When an O atom (bonded to 4 In; 3.75 Å from the defect) at an O vacancy (charge +2; the missing O was bonded to 3 In; nearest metals In at 2.0 Å, In at 2.0 Å, In at 2.2 Å, In at 3.4 Å and In at 3.4 Å) in a-InZnO (In:Zn = 2:1) is calculated with r2SCAN (remark: such values missed their lab check; a learned potential made the glass; the sign means little, as η is near 1), the C_Q (e²qQ/h) of ¹⁷O is 2.38 MHz and the asymmetry parameter η of the electric field gradient tensor is 0.98.
When an O atom (bonded to 1 In and 2 Ga at 1.87 to 2.07 Å) in amorphous mixed oxide of indium, gallium and zinc in the atomic proportions 3:2:1 (pristine structure from quench run 3) is calculated with r2SCAN (remark: such values missed their lab check; a learned potential made the glass; the sign means little, as η is near 1), the C_Q (e²qQ/h) of ¹⁷O is -4.78 MHz and the asymmetry parameter η of the electric field gradient tensor is 0.90.
When an O atom (bonded to 2 In and 1 Zn; to 3 In and 1 Zn without the defect; 3.43 Å from the defect) at an O vacancy holding one H (charge -1; as H on metal; the missing O was bonded to 4 In; nearest metals In at 2.0 Å, In at 2.2 Å, In at 2.3 Å, In at 2.4 Å and Zn at 3.3 Å) in amorphous In-Zn oxide (In:Zn = 5:1) is calculated with HSE06 on r²SCAN geometries (remark: such values missed their lab check; a learned potential made the glass; it may ionize in a larger cell; metals trap two of the electrons, and in HSE06 such forms are almost never as stable as charge +1), the C_Q (e²qQ/h) of ¹⁷O is 4.41 MHz.
We ran r2SCAN on an O atom (bonded to 1 Ga and 2 Zn; 3.43 Å from the defect) at interstitial H (charge -1; as H on metal; nearest metals Zn at 1.7 Å, Zn at 1.7 Å, Zn at 3.1 Å, Zn at 3.1 Å and Zn at 3.3 Å) in amorphous mixed oxide of indium, gallium and zinc in the atomic proportions 1:3:6 (remark: such values missed their lab check; a learned potential made the glass; usually not the lowest form at this charge) and found that its C_Q (e²qQ/h) of ¹⁷O is 5.07 MHz and its asymmetry parameter η of the electric field gradient tensor is 0.39.
When an O atom (bonded to 3 In and 1 Zn; 3.81 Å from the defect) at interstitial H (charge -1; as a hydroxyl; nearest metals In at 2.4 Å, In at 2.7 Å, In at 2.7 Å, In at 3.0 Å and Ga at 3.2 Å) in amorphous In-Ga-Zn oxide (In:Ga:Zn = 3:1:1) is calculated with r2SCAN (remark: such values missed their lab check; a learned potential made the glass; the structure isn't a minimum in HSE06; it may ionize in a larger cell; metals trap two of the electrons, and in HSE06 such forms are almost never as stable as charge +1), the C_Q (e²qQ/h) of ¹⁷O is 1.88 MHz and the asymmetry parameter η of the electric field gradient tensor is 0.50.
When an O atom (bonded to 4 Zn; 3.71 Å from the defect) at interstitial H (charge -1; as H on metal; nearest metals Zn at 1.6 Å, Zn at 2.4 Å, Zn at 2.4 Å, Zn at 2.7 Å and Zn at 3.2 Å) in a-InZnO (In:Zn = 1:3) is calculated with r2SCAN (remark: such values missed their lab check; a learned potential made the glass; usually not the lowest form at this charge; includes a lasting rearrangement of the glass), the C_Q (e²qQ/h) of ¹⁷O is -2.20 MHz and the asymmetry parameter η of the electric field gradient tensor is 0.79.
When an O atom (bonded to 2 In and 2 Ga at 1.87 to 2.40 Å) in amorphous mixed oxide of indium, gallium and zinc in the atomic proportions 5:1:6 (pristine structure from quench run 6) is calculated with r2SCAN (remark: such values missed their lab check; a learned potential made the glass), the C_Q (e²qQ/h) of ¹⁷O is 3.03 MHz and the asymmetry parameter η of the electric field gradient tensor is 0.21.
We ran HSE06 on r²SCAN geometries on an O atom (bonded to 1 In and 2 Ga; 3.64 Å from the defect) at an O vacancy (charge 0; the missing O was bonded to 2 In and 2 Ga; nearest metals In at 1.8 Å, Ga at 2.1 Å, Ga at 2.1 Å, In at 2.6 Å and Ga at 3.3 Å) in amorphous In-Ga oxide (In:Ga = 1:2) (remark: such values missed their lab check; a learned potential made the glass) and found that its C_Q (e²qQ/h) of ¹⁷O is 7.02 MHz.